DFT results

| Compound | Space group | Functional | Enthalpy of formation [eV atom⁻¹] | experiment |
|---|---|---|---|---|
| LiMnAl₂ | Fm-3m | r2SCAN | -0.21 | - |
| HfGe₃ | Cmcm | r2SCAN | -0.25 | - |
| MnNb12O11 | I4/mmm | r2SCAN | -1.79 | - |
| YScO2(O2) | P-1 | r2SCAN | -3.15 | - |
| CrNbRuSe₆ | P1 | r²SCAN+rVV10 | -0.70 | - |
| Na2CuSiO4 | P42/m | r²SCAN+U | -2.08 | - |
| Zr₂TaSe | P4/nmm | r2SCAN | -0.70 | - |
| Mn2SiO4 | I4/mmm | r2SCAN | -2.15 | Mn2SiO4 (Pnma): formation enthalpy -1730.5 kJ/mol (298 K) |
| B₅O₃N₃ | Ama2 | r2SCAN | -1.88 | - |
| Ag₄ZnS₃ | P2₁ | r²SCAN+rVV10 | -0.29 | - |
| NbPTe₃Se | P-1 | r²SCAN+rVV10 | -0.22 | - |
| Cu₃AlAs₂ | P-4m2 | r²SCAN+rVV10 | 0.00 | - |
| GeS₄ | P2₁/c | r²SCAN+rVV10 | -0.23 | - |
| Mn₂AlC | P6₃/mmc | r2SCAN | -0.20 | - |
| Fe₂Al₂Si₃ | P-1 | r2SCAN | -0.12 | - |
| Bi₂IrVTe₆ | P-1 | r²SCAN+rVV10 | -0.29 | - |
| Nb₄Si | P4/nmm | r2SCAN | -0.25 | - |
| RePdP₂ | C2/m | r²SCAN+rVV10 | -0.29 | - |
| GeSbBr8 | P-1 | r²SCAN+rVV10 | -0.57 | - |
| Ti₂TaN₂ | P-1 | r2SCAN | -1.56 | - |
| Sc2SnGe | P21/m | r2SCAN | -0.76 | - |
| MgNiFeSnSe4 | P-4m2 | r²SCAN+rVV10 | -0.61 | - |
| Fe₂Au₅As₃ | Cmc2₁ | r²SCAN+rVV10 | 0.14 | - |
| Zr₆Pb₃C₂O | P6₃/mcm | r2SCAN | -1.00 | - |
| SbI₂Cl | P1 | r²SCAN+rVV10 | -0.57 | - |
| pyrochlore Y₂Mn₂O₇ | - | r²SCAN+U | -2.91 | - |
| SrMnSi₂O₆ | C2/c | r²SCAN+U | -3.04 | - |
| Cu₈O₁₁ | Fdd2 | r2SCAN | -0.63 | - |
| La2NbO5 | I4/m | r2SCAN | -3.38 | - |
| Ca₃AgCoFe₃O₁₂ | R3 | r2SCAN | -1.82 | - |
| Ba₂MoSnAs₄ | P2₁ | r2SCAN | -0.64 | - |
| Y2Mn2O5 | P-3m1 | r²SCAN+U | -3.00 | - |